First-principles data

HSE06@PBE gives CaHfO2F2(11-20) [R3m, rhombohedral] (7.4 Å film) an E_vac − E_VBM of 6.95 eV.

PBEsol gives ordered Mg0.75Zn0.25Se(11-20) [R-3m, rhombohedral] (3.8 Å film) an E_vac − E_VBM of 6.38 eV.

In the lab, TiO2 (rutile, P42/mnm) shows a mean surface energy of 2.2 J/m² (calorimetry). rVV10 gives rutile TiO2(110) (6.4 Å film) (remark: doubtful: it includes the strain energy of another functional's geometry) a surface energy γ of 0.61 J/m².

WC gives HfNi2Si2(100) [I4/mmm, tetragonal] (3.7 Å film) a work function of 4.30 eV.

rev-vdW-DF2 predicts that a 2D slab of orthorhombic GeS [Pnma, orthorhombic] (2 layers) has a cleavage energy Ecl of 0.50 J/m².

PBE+D3(BJ) gives TiMoS2Se2 [P3m1, trigonal] a cell parameter a of 3.285 Å and a c of 12.18 Å.

PBE+D3(BJ) predicts that an arsenic-on-tellurium substitution (As_Te) (site 4 of 4) in Sb6S2Se3Te4 [P1, triclinic] (1 in 8) has a cell parameter a of 4.055 Å, a b lattice parameter of 9.785 Å, a c of 10.84 Å, a mean dopant–neighbour distance over the 6 closest atoms of 2.901 Å and a ΔV/V (per-atom volumes) of -2.519 %.

PW91 gives TiVSi4(010) [Amm2, orthorhombic] (5.2 Å film) a work function of 4.54 eV.

r2SCAN predicts that a silver-on-calcium substitution (Ag_Ca) (site 1 of 3) in CaZnO2 [P3m1, trigonal] (1 in 12) has a total spin magnetic moment of the cell of 1 Bohr magnetons and a largest single-site spin moment (m_max) of 0.297 Bohr magnetons.

RPBE predicts that ordered Cd0.8Hg0.2Te(100) [I-4, tetragonal] (10.3 Å film) has an E_vac − E_VBM of 4.89 eV.

PBEsol gives a chlorine-on-sulfur substitution (Cl_S) (next to 1 Be and 3 Zn) in Mg2BeZn2S5 [R3m, rhombohedral] (1 in 20) a cell parameter a of 3.799 Å, a c of 47.11 Å, a mean dopant–neighbour distance over the 4 closest atoms of 2.454 Å and a ΔV/V (per-atom volumes) of 0.964 %.

PBEsol predicts that N substituting for Se in Cd2ZnSeTe2 [P3m1] (1 in 4) has an energy of substitution of 3.14 eV.